{"compound": "α-quartz silica", "space_group": "P3_221, trigonal", "system": "S_O–V_O complex, net magnetization 1 μB (q = -1), 0 μB (q = -2), metastable geometry for q = -1", "method": "DD-r2SCAN", "remark": "the same atoms are lower as another defect; it has rearranged away from the named sites; one vibration describes it poorly; such values missed their lab check", "Huang Rhys factor (charge -1, from the geometry of charge -2)": 130, "effective phonon energy (charge -1, along the -1/-2 configuration coordinate) [meV]": 25, "Huang Rhys factor (charge -2, from the geometry of charge -1)": 74, "effective phonon energy (charge -2, along the -1/-2 configuration coordinate) [meV]": 27}
{"compound": "cubic PdAl2", "space_group": "Fm-3m, cubic", "system": "at the r2SCAN equilibrium geometry", "method": "PBEsol + Boltzmann transport with a constant mean free path", "remark": "the same calculation in r2SCAN missed its lab check", "ordinary weak-field Hall coefficient at 295 K (negative if electron-like) [×10⁻¹⁰ m³/C]": 0.523}
{"compound": "amorphous In-Zn oxide (In:Zn = 1:3)", "system": "O atom (bonded to 1 In and 3 Zn at 1.95 to 2.15 Å), defect-free, quenched sample 2", "method": "LAK on r2SCAN geometries", "remark": "such values missed their lab check; a learned potential made the glass", "quadrupole coupling C_Q of ¹⁷O [MHz]": 2.71}
{"compound": "clean Mo(110)", "system": "surface Mo atom (bonded to 10 Mo, and to C of the adsorbate; level with the adsorbate-free surface's top heavy atom; one of 2 alike) beside intact adsorbed pyridine, surface coverage 0.89 nm⁻²", "method": "r2SCAN ΔSCF on r2SCAN+rVV10 geometries", "remark": "its lab check passed, but had no case like this", "core-level Mo 3d5/2 binding energy (from the Fermi level, calibrated to one measured line) [eV]": 227.68, "core-level Mo 3d5/2 binding-energy shift (relative to the substrate's own line) [eV]": -0.22, "initial-state part of the Mo 3d5/2 shift (relative to the substrate's own line) [eV]": -0.11, "final-state (screening) part of the Mo 3d5/2 shift (relative to the substrate's own line) [eV]": -0.11}
{"compound": "O diffusion along the coincidence interface of Rh(111) with Al-terminated α-Al2O3(0001)", "system": "3:1 surface unit cells, twist angle 30°, in-plane strain in Al2O3 of -2.2% and -2.2%", "method": "r2SCAN meta-GGA", "remark": "this method missed its lab check; an idealized interface; a lower path may exist; the cell's two interfaces act on each other across the thin layer", "migration barrier of the interstitial O (along [-101]) [eV]": 1.38, "migration barrier of the interstitial O (along [1-21]) [eV]": 1.38}
{"compound": "In-Ga-Zn oxide (amorphous, 1:4:1 metal atomic ratio)", "system": "O atom (bonded to 1 In, 1 Ga and 2 Zn; 3.54 Å from the defect) at an O vacancy (charge +2; the missing O was bonded to 3 Ga; nearest metals Ga at 2.0 Å, Ga at 2.1 Å, Ga at 2.2 Å, Ga at 2.9 Å and Ga at 3.5 Å)", "method": "r2SCAN meta-GGA", "remark": "such values missed their lab check; a learned potential made the glass; includes a lasting rearrangement of the glass", "quadrupole coupling C_Q of ¹⁷O [MHz]": -2.11, "field-gradient asymmetry η": 0.86}
{"compound": "Ru(0001)-p(2×2)-O (θ = 1/4, hcp sites)", "system": "surface Ru atom (bonded to O and 9 Ru, and to C of the adsorbate; 1.0 Å below the adsorbate-free surface's top heavy atom) beside the adsorbed product of the step Ru(EtCp)2 → C14H17Ru* + H* (Ru(EtCp)2 dissociates at a C-H bond of an ethyl's CH3), surface coverage 0.99 nm⁻²", "method": "r2SCAN ΔSCF on r2SCAN+rVV10 geometries", "remark": "its lab check passed, but had no case like this; the product may have lower forms", "core-level Ru 3d5/2 binding energy (from the Fermi level, calibrated to one measured line) [eV]": 280.20, "core-level Ru 3d5/2 binding-energy shift (relative to the substrate's own line) [eV]": 0.20, "initial-state part of the Ru 3d5/2 shift (relative to the substrate's own line) [eV]": 0.20, "final-state (screening) part of the Ru 3d5/2 shift (relative to the substrate's own line) [eV]": 0.00}
{"compound": "aqueous [As(C4H3O6)(OH)3]⁻", "system": "octahedral, singlet, ligand bound by 2 alcohol O and 1 carboxyl O, protonated at carboxyl O; ligand, in any protonation state: L-tartrate", "method": "ωB97M-V/SMD//B3LYP-D4 with no outer waters", "lowest Wiberg bond order from As to the ligand's alcohol O": 0.55, "highest Wiberg bond order from As to the ligand's alcohol O": 0.58, "Wiberg bond order from As to the ligand's carboxyl O": 0.42, "lowest Wiberg bond order from As to hydroxide": 0.64, "highest Wiberg bond order from As to hydroxide": 0.68}
{"compound": "neutral Cr atom interacting with a second neutral Cr atom in vacuum", "system": "lowest-energy state found, zero impact parameter, as a function of c.m. collision energy", "method": "scalar-relativistic r2SCAN", "remark": "not checked against measurements", "distance of closest approach (at 1000 eV) [Å]": 0.507, "distance of closest approach (at 3000 eV) [Å]": 0.3416}
{"compound": "clean (110)-oriented RuAl surface", "system": "Si atom (bonded to 2 N and 2 C) of intact adsorbed SiMe2(NMe2)2, surface coverage 1.00 nm⁻²", "method": "r2SCAN on r2SCAN+rVV10 geometries", "remark": "the hole is probably overscreened in this small cell", "Bader charge of Si (with the core hole, counting its charge) [e]": 2.23, "adsorbate's gain of Bader electrons with the core hole (which overstates the charge transfer)": 0.49}
{"compound": "cubic silicon", "space_group": "Fd-3m, cubic", "system": "coherent (111) twin boundary, free-electron density of 2×10²⁰ /cm³", "method": "LDA on r2SCAN geometries", "remark": "not checked against measurements", "fault energy [mJ/m²]": 10.0}
{"compound": "free-standing 2H-WS2 monolayer with C replacing one S atom and a neighbouring S atom missing from the same plane", "method": "rev-vdW-DF2", "remark": "not checked against measurements", "formation energy when neutral (from graphite and α-S) [eV]": 6.64}
{"compound": "pristine (-111) facet of monoclinic-phase ZrO2", "system": "ordered monolayer of the carboxylic acid C9H18O2 (R-COOH → RCOO* + H*, R = octyl, H* on a surface anion), 2.25 molecules/nm², 1 per cell", "method": "r2SCAN+rVV10 on rev-vdW-DF2 geometries", "remark": "this kind of calculation missed its lab check; such changes were mostly too negative", "change in work function on coating (the step in the vacuum level, with no band bending) [eV]": -1.14}
{"compound": "5-layer stack of WSe2 in AbA BcB CbC BaB AcA stacking", "system": "anion positions in capital letters, lowest atomic plane first", "method": "DFT-LDA", "remark": "not checked against measurements", "lattice constant (fixed at the lone layer's) [Å]": 3.252, "electrostatic potential step (vacuum above minus below) [mV]": -198.4, "out-of-plane 2D polarization (positive upward) [pC/m]": -1.757}
{"compound": "decomposition of adsorbed Mo(HBr)(NH)Br2 to adsorbed Mo(NH)Br2 and HBr over the Mo/N-terminated (001) surface of β-Mo2N", "method": "harmonic transition-state theory on optB88-vdW//rev-vdW-DF2", "remark": "the same calculation in rev-vdW-DF2 missed its lab check on barriers; the saddle has no imaginary mode on a rigid slab", "log10 of the forward rate constant in s⁻¹ (200 °C)": 10.8, "log10 of the forward rate constant in s⁻¹ (300 °C)": 11.1, "log10 of the forward rate constant in s⁻¹ (400 °C)": 11.3, "log10 of the backward rate constant in s⁻¹ (300 °C, per site at unit coverages)": 9.9}
{"compound": "amorphous In-Ga-Zn oxide (In:Ga:Zn = 5:1:3)", "system": "O atom (bonded to 2 In and 1 Ga; 3.02 Å from the defect) at an O vacancy (charge 0; the missing O was bonded to 3 In and 1 Ga; nearest metals In at 2.0 Å, In at 2.1 Å, In at 2.3 Å, Ga at 2.6 Å and In at 3.5 Å)", "method": "r2SCAN meta-GGA", "remark": "not checked against measurements; a learned potential made the glass; it may ionize in a larger cell; with the core hole its sign may differ", "initial-state O 1s binding-energy shift (relative to its element's mean in the defect-free film) [eV]": -0.50, "initial-state O 1s binding-energy shift (relative to the same atom without the defect) [eV]": -0.21}